Simulation summary

| compound | case | method | net μ_spin per cell [Bohr magnetons] | largest on-site spin moment [Bohr magnetons] |
|---|---|---|---|---|
| anti-bixbyite Mg3N2 | Fe(Mg), 1 in 24 | GGA-PBEsol | 4.073 | 2.987 |